Calculated properties

Calculations on the reaction Ga* + 3 F* + 2 C2H6(g) → GaF(C2H5)2(g) + 2 HF(g) at the added Ga atom (originally bonded to 6 F) on GaF3(01-12) with one added GaF3 unit (2.01 nm² surface cell) with ωB97M-V//r2SCAN+rVV10 (remark: r2SCAN+rVV10 missed its lab check on which materials etch) yield an overall reaction energy per atom removed of 4.43 eV.
With rev-vdW-DF2//r2SCAN+rVV10, we obtain for the reaction Ni* + 2 F* + 2 H(Me2amd)(g) → Ni vacancy + Ni(Me2amd)2(g) + 2 HF(g) (Me2amd = N,N'-dimethylacetamidinate) at a top Ni atom (originally bonded to 5 F) on NiF2 (110) surface (1.20 nm² surface cell) (remark: r2SCAN+rVV10 missed its lab check on which materials etch; its electronic state is in doubt) an overall reaction energy per atom removed of 2.87 eV.
Calculations on the reaction Hf* + 4 F* + 4 HBr(g) → Hf vacancy + HfBr4(g) + 4 HF(g) at a top Hf atom (originally bonded to 6 F) on amorphous HfOF2 (1.39 nm² cell) with HSE06-D3(BJ)//r2SCAN+rVV10 (remark: r2SCAN+rVV10 missed its lab check on which materials etch; one site of one small amorphous model) yield an overall reaction energy per atom removed of 2.95 eV.
With r2SCAN+rVV10, we obtain for the reaction Al* + 3 F* + 2 H2O(g) → Al vacancy + AlF(OH)2(g) + 2 HF(g) at a top Al atom (originally bonded to 6 F) on 6-coordinate surface site on α-AlF3(01-12) (1.92 nm² surface cell) (remark: this method missed its lab check on which materials etch) an overall reaction energy per atom removed of 6.70 eV.
With RPBE//r2SCAN+rVV10, we obtain for the reaction Zr* + 4 F* + NMe3(g) → Zr vacancy + ZrF4(NMe3)(g) at a top Zr atom (originally bonded to 6 F) on β-ZrF4(100) (1.54 nm² cell) (remark: not checked against measurements) an overall reaction energy per atom removed of 0.07 eV.